First-principles data

[HSEsol] Be3HgZn2Te6 (Cm): harmonic average of the effective mass of holes over crystal directions = 0.432 mₑ
[r²SCAN+SOC] ordered Zr0.5Ti0.5PtSi (R3m): harmonic average of the effective mass of holes over crystal directions = 0.570 mₑ
[PBEsol] Zr3Pd3GeSi2 (Imm2): harmonic average of the effective mass of holes over crystal directions = 0.575 mₑ, median ħω of optical transitions = 2.921 eV
[r2SCAN] Cs3Rb2AuBiSb (R3m) (remark: doubtful): harmonic average of the effective mass of holes over crystal directions = 1.027 mₑ
[LMBJ] NaCu3ZrSe2S2 (Cmm2): harmonic average of the effective mass of holes over crystal directions = 1.162 mₑ
[PBEsol] K3Au3As2 (R-3m): harmonic average of the effective mass of holes over crystal directions = 0.352 mₑ, shear modulus (VRH average) = 10.53 GPa, aggregate Young's modulus Y (VRH) = 27.90 GPa, C11 = 41.76 GPa, C12 = 13.22 GPa, C13 = 19.65 GPa
[LDA] Al2S2Se (C2/m), 2D sheet, 2-layer stack: harmonic average of the effective mass of holes over crystal directions = 0.402 mₑ
[r2SCAN] Rb3K3Cd6As4P2 (C2/m): harmonic average of the effective mass of holes over crystal directions = 0.073 mₑ, enthalpy of mixing ΔH_mix from the P-3m1 end members RbKCd2P2 and RbKCd2As2 = 0.299 meV/atom
[PBEsol] Cu2GeS3 (Cmc21) (remark: doubtful): harmonic average of the effective mass of holes over crystal directions = 0.458 mₑ
[r2SCAN] CaAg2SiS4 (I222): harmonic average of the effective mass of holes over crystal directions = 0.398 mₑ, median ħω of optical transitions = 6.030 eV
[r2SCAN] ordered SrAg2Te1.5S0.5 (Amm2) (remark: doubtful): harmonic average of the effective mass of holes over crystal directions = 0.709 mₑ
[r²SCAN+D3(BJ)] WSSe (P-6m2): harmonic average of the effective mass of holes over crystal directions = 0.710 mₑ
[r2SCAN] Cd2HfSnO6 (P2_1/c): harmonic average of the effective mass of holes over crystal directions = 2.606 mₑ, enthalpy of mixing ΔH_mix from the Pnma end members CdSnO3 and CdHfO3 = -4.286 meV/atom
[PBEsol] MgLaNO (Pmc21) (remark: doubtful): harmonic average of the effective mass of holes over crystal directions = 0.998 mₑ
[PBEsol] ScIn2N3 (Immm): harmonic average of the effective mass of holes over crystal directions = 0.427 mₑ, shear modulus (VRH average) = 105.2 GPa, aggregate Young's modulus Y (VRH) = 266.2 GPa, isotropic Poisson ratio (VRH) = 0.265, polycrystalline longitudinal sound velocity = 6.747 km s⁻¹
[rVV10] NiCO5 (P1) (remark: doubtful: the run may have ended in a false, metastable or unconverged electronic or spin state): harmonic average of the effective mass of holes over crystal directions = 2.283 mₑ, max. atomic spin moment ms = 1.141 Bohr magnetons